Calculated properties

Ca<sub>2</sub>BN<sub>2</sub>F(0 0 1) slab (Pnma, #62), slab thickness = 9.9 Å by HSE06 → γ<sub>surf</sub> 0.8 J/m2